{"formula": "ordered WMn2Ge0.5Si0.5", "sg": "#123", "xc": "HSEsol", "theoretical band-gap energy [eV]": 0.0}
{"formula": "niobium gallium germanide Nb4GaGe", "sg": "#124", "xc": "r²SCAN+SOC", "theoretical band-gap energy [eV]": 0.0}
{"formula": "Hf5N4", "sg": "I4/m", "xc": "GGA-PBEsol", "theoretical band-gap energy [eV]": 0.0}
{"formula": "(101)-oriented ordered RhIn0.2Al0.8 surface", "sg": "#123", "case": "8.7 Å slab", "xc": "r²SCAN", "theoretical band-gap energy [eV]": 0.0}